Calculated properties

Compound; Space group; System; Method; Remark; Result
single Zr adatom at a close-packed step of V(110); -; -; transition-state theory on PBEsol; "the same calculation in r2SCAN+rVV10 missed its lab check on barriers; the prefactor is assumed, and may be tenfold off"; "rate per path of descending the step by exchange (25 °C) 2.4e+06 s⁻¹; rate per path of descending the step by exchange (100 °C) 3.7e+07 s⁻¹; rate per path of descending the step by exchange (250 °C) 8.5e+08 s⁻¹; rate per path of descending the step by exchange (400 °C) 4.8e+09 s⁻¹"
TaCl on Si-precovered (15.7 nm⁻²), Si-terminated TaSi2(10-12); -; 1.53 nm² cell; rev-vdW-DF2; "this method missed its lab check on clean surfaces; an adsorbed state may be short-lived; the layer has a lower arrangement that the search missed; the layer is metastable"; formation energy (against Ta(s), HCl(g) and H2(g)) -2.32 eV
mono-H-terminated Ge(111), one H per top-layer Ge; -; etch step (*Ge)3GeI + HI(g) → (*Ge)2GeI2 + *GeH (HI breaking the Ge-Ge back bond), 1.25 nm² cell; r2SCAN+rVV10; -; zero-point correction to the adsorption energy before reaction 0.03 eV
ZnTe (zinc telluride); F-43m; in tension along [111], other stresses relaxed; r²SCAN; -; "volume change (at 13.5% tensile strain) 9.6 %; volume change (at 15% tensile strain) 11.1 %; volume change (at 17.5% tensile strain) 14.4 %"
ZrO2, polar orthorhombic Pca21 structure, O sublattice 1.56% vacant with no charge compensation; -; (111) film at +2% biaxial strain, Zr32O63 cell, uniform polarization reversal through the tetragonal structure; r²SCAN; "the same calculation in r2SCAN+rVV10 missed its lab check; real films switch at far lower fields"; "intrinsic coercive field from the path's steepest slope (forward) 7.4 MV/cm; intrinsic coercive field from the path's steepest slope (backward) 7.4 MV/cm"
amorphous In-Zn oxide (In:Zn = 1:1); -; "Zn atom (bonded to 4 O; 3.64 Å from the defect) at interstitial H (charge -1; as H on metal; nearest metals In at 1.8 Å, In at 2.7 Å, Zn at 2.9 Å, In at 2.9 Å and Zn at 3.5 Å)"; HSE06 on r2SCAN geometries; "such values missed their lab check; a learned potential made the glass; the structure isn't a minimum in HSE06; usually not the lowest form at this charge; the sign means little, as η is near 1"; quadrupole coupling C_Q of ⁶⁷Zn -7.9 MHz
monoclinic HfO2 (-111) surface, originally unterminated, in which S replaces O at 6.9 per square nanometre; -; recoil ejection of HfS from the surface, kick along the outward normal to the group HfS as a whole with ligands that it shared with its neighbours, which has 4 Hf-S and 1 S-Hf bonds to the surface and whose Hf lies 1.21 Å below the highest atom, 1.31 nm² cell at 0 K, one trajectory after a recoil of 16.34 eV, the departing fragment being the kicked atoms with any ligands that hung on them, less any that have broken away; r2SCAN molecular dynamics; -; "rise of the departing fragment (at 14.63 fs) 0.56 Å; rise of the departing fragment (at 29.33 fs) 1.08 Å; rise of the departing fragment (at 44.66 fs) 1.58 Å; rise of the departing fragment (at 58.15 fs) 2.00 Å; rise of the departing fragment (at 75.43 fs) 2.51 Å; rise of the departing fragment (at 96.43 fs) 3.05 Å"
anatase cell of 16 TiO2 units in which antimony replaces 1 of the titanium atoms and nitrogen replaces 1 of the oxygen atoms; -; lowest arrangement found, stress-free, space group Pm, the ideal anatase cell's axes a ≤ b, single domain at 0 K and fixed strain; r2SCAN+rVV10 with PBEsol's Born charges and ε∞; this method missed its lab check; "mean static permittivity 43.6; static permittivity along a 51.4; static permittivity along b 53.1; static permittivity along c 26.2"
gaseous BCl3(NCMe); -; name: (acetonitrile)trichloroboron; G0W0@ωB97X-D3(BJ)//ωB97X-D3(BJ); -; "binding energy of occupied level 7 (counted from the highest, with levels of like energy grouped) 15.3 eV; binding energy of occupied level 8 (counted from the highest, with levels of like energy grouped) 17.9 eV; binding energy of occupied level 9 (counted from the highest, with levels of like energy grouped) 18.7 eV"
gas-phase dissociative ionization e⁻ + CoH(cod) → Co(cod) + H⁺ + 2 e⁻; -; cod: 1,5-cyclooctadiene; r2SCAN-D4//ωB97X-D3(BJ); "not checked against measurements; a ground state's spin is unsure"; thermochemical threshold energy at 0 K 16.11 eV
InAl7N8; Cm; Fe on In's site, an ordered alloy, with chemical potentials relative to the elements of -0.11 eV for Fe and 0 eV for In; r2SCAN with HSE06 band edges; not checked against measurements; "formation energy with Fermi level at valence band top (charge +2) -1.34 eV; formation energy with Fermi level at valence band top (charge +1) -0.98 eV; formation energy with Fermi level at valence band top (charge 0) -0.09 eV; formation energy with Fermi level at valence band top (charge -1) 3.60 eV; formation energy with Fermi level at valence band top (charge -2) 8.93 eV; formation energy with Fermi level in mid gap -0.09 eV"
single free layer of graphene; -; one impact of a neutral 25 eV Ar atom, incident along the normal, on a line that passes 0.76 Å from C at the top and 0.86 Å from C at the top, slab at 0 K, at the moment of the greatest force on the projectile; RPBE on r2SCAN geometries; "not checked against measurements; one trajectory, not a mean"; potential energy (relative to the slab at rest and the projectile far away) 13.75 eV
a-In-Ga-O (cation ratio In:Ga = 1:2); -; "Ga atom (with a share of the trapped electrons; neighbours O at 1.84, 1.92 and 1.99 Å; nearest metal In at 2.58 Å; 4.33 Å from the defect) at interstitial H (charge -1; as a hydroxyl; nearest metals Ga at 2.4 Å, In at 2.7 Å, Ga at 2.8 Å, Ga at 3.1 Å and Ga at 3.2 Å)"; LAK on r2SCAN geometries; "such values missed their lab check; a learned potential made the glass; metals trap two of the electrons, and in HSE06 such forms are almost never as stable as charge +1; includes a lasting rearrangement of the glass; the sign means little, as η is near 1"; "quadrupole coupling C_Q of ⁷¹Ga 28.3 MHz; field-gradient asymmetry η 0.91"
HfZrO4 (HZO); Pc; tungsten-on-hafnium substitution next to a native oxygen interstitial (W_Hf–O_i), polar orthorhombic phase, Hf and Zr in alternate (001) planes, charge -2, spin 1, about C1 symmetry, nucleus: Hf with 8 O at 2.07 to 2.35 Å, 3.5 Å from the atom with the most spin; HSE; "hardly checked against measurements for such a metal; the isotropic part lacks core polarization"; "principal ¹⁷⁷Hf hyperfine value (smallest in size) 9.23 MHz; principal ¹⁷⁷Hf hyperfine value (middle in size) 9.67 MHz; principal ¹⁷⁷Hf hyperfine value (largest in size) 10.9 MHz"
cristobalite-like GeSe2; I-42d; interstitial Pt; DD-RSH-CAM; "a lower state may be missing; spin-orbit coupling matters here, and is left out; less sure for a partly filled d or f shell; a charge may not be stable; this method missed its lab check"; "transition level above valence band (-2/-4) 2.77 eV; transition level below conduction band (-2/-4) 0.08 eV"
surface reaction cyclo[CH(SiCl)CHCHCHCH]* → cyclo[CH(Si)CHCHCHCH]* + Cl* over the Si-terminated (210) facet of HfSi (axes b < c < a); -; -; rev-vdW-DF2; -; "Cl-Si distance in the transition state (breaking bond) 2.58 Å; magnitude of the transition state's imaginary frequency (rigid slab) 32 cm-1; net Bader charge on the adsorbate in the transition state -0.69 e; zero-point correction to the forward barrier 0.00 eV"